Calculated properties

Calculations on LiO2Br in P42/ncm, No. 138 (+2.4% biaxial strain in the (001) plane, other dimensions held) with LDA (remark: doubtful: it relaxed to a cell whose proportions differ from the given one's by over 8%) yield a strain-induced change in total energy of 4.647 meV/atom and a mean biaxial stress (tension positive) of 2.366 GPa.
With vdW-DF-cx+U, we obtain for LaCu2O4 in I41/a, No. 88 a magnetic moment per atom of 0.1 Bohr magnetons per atom.
With LDA, we obtain for MnCr3Te4 in P-42m, No. 111 a formation enthalpy of 0.3 eV atom⁻¹.
Experiment gives HgTe (F-43m) a longitudinal speed of sound of 2.76 km/s (298 K) and a Debye temperature of 147.5 K. Calculations on HgTe in F-43m with MACE-MPA-0 (machine-learned potential) yield a longitudinal wave speed c_L in a polycrystal of 2.796 km s⁻¹, a transverse sound velocity v_t of the polycrystalline aggregate of 1.406 km s⁻¹ and a Debye temperature (elastic) of 140.8 K.
Calculations on C15Bi2O15W3 in P-1, No. 2 (at 0.5 GPa) with rVV10 (remark: doubtful: the cell isn't fully relaxed; without LO-TO splitting) yield a highest phonon wavenumber at q = 0 (without LO–TO splitting) of 2044 cm-1.
Calculations on FeCoPd4Ni10 in C2/m, No. 12 (+1% uniaxial strain along [010]) with HSE03 yield a magnetic moment per atom of 0.9 Bohr magnetons per atom.
With r2SCAN, we obtain for MgBe3Se4 in P-43m, No. 215 (-3% biaxial strain in the (001) plane) an effective mass of electrons of 0.41 m_e.
Calculations on K2Ge2F4ICl in Pm with r2SCAN yield a formation enthalpy of -2.1 eV atom⁻¹.
With PET-OMAD-S (machine-learned potential), we obtain for V7Rh in Im-3m, No. 229 a formation enthalpy of -0.2 eV atom⁻¹.
With r2SCAN, we obtain for MnFe6 in C2/m, No. 12 (remark: not the ground state; doubtful: it includes the strain energy of another functional's geometry) a formation enthalpy of 0.5 eV atom⁻¹.
Calculations on C12H4P2Se2 in P-1, No. 2 (at 6 GPa) with HSE06+D3 yield a length of lattice vector a of 3.566 angstrom, a b lattice parameter of 7.854 angstrom, a lattice constant c of 16.52 angstrom, a crystallographic density D_x of 2.702 g/cm^3, an average nearest-neighbor distance of 1.321 angstrom and a minimum first-shell distance around C of 1.074 angstrom.
Calculations on Cr2TiTe2Se2 in Cm, No. 8 (-0.5% uniaxial strain along [100]) with PBEsol yield an atomic volume of 21 Å³ per atom.
With TASK, we obtain for PbTiAs2O8 in C2/m, No. 12 an E_onset (α = 10 μm⁻¹) of 4.044 eV, a reflectance at 589 nm of 10.41 %, an optical constant n at 589 nm of 1.953, an optical constant k at λ = 589 nm of 0.000, an optical constant n at 193 nm of 2.060 and an optical constant k at λ = 193 nm of 0.519.
Calculations on CaAuAs in P4/nmm, No. 129 with PBEsol yield a formation enthalpy of -0.7 eV atom⁻¹.
Calculations on C4H8N10S8 in P-1, No. 2 with r²SCAN+D3(BJ) yield a lowest zone-center optical phonon frequency (negative if imaginary) of 40.05 cm-1.
Calculations on GaAl4Sb2As3 in I-4m2, No. 119 with PBEsol (remark: doubtful) yield a static dielectric constant of 14.